Calculated properties

## Ba2MgAu, (110) film, about 8 Å thick (on the ordered crystal's own axes), with Ag for the outermost Au
HSE03 results
density of states within about 0.2 eV of the Fermi level: 1.033 states/eV per atom

## monoclinic BaLa5Sb6 [C2/m], (010)-oriented surface, 20.8 Å thick film
BEEF-vdW results
remark: doubtful: the cells may differ in a second way, such as a distortion that only some of them made, so their differences needn't come from the stated change
density of states within about 0.2 eV of the Fermi level: 0.297 states/eV per atom

## Sc4Ru3Si, (110)-oriented film, around 9 Å in thickness, indices relative to the ordered structure's axes, outermost Ru exchanged for Os
PBEsol results
density of states within about 0.2 eV of the Fermi level: 0.843 states/eV per atom

## Ta4WC5 [I4/mmm], (001) surface, 11.0 Å film
HSE06 results
density of states within about 0.2 eV of the Fermi level: 0.279 states/eV per atom